DFT results

* Nb3CN2 (Immm): PET-OMat-S (machine-learned potential) lowest ω_opt(Γ) (< 0 if imaginary) 127.8 cm⁻¹
* tetragonal CdZnTe2 (P-4m2), Bi substitutional on Te (Bi_Te), x_Bi = 12.5%: DFT-PBEsol unit cell dimension a 4.401 Å, cell length c 6.385 Å, average distance from the dopant site to its 4 nearest neighbors 2.732 Å, relative change in mean atomic volume 0.657 %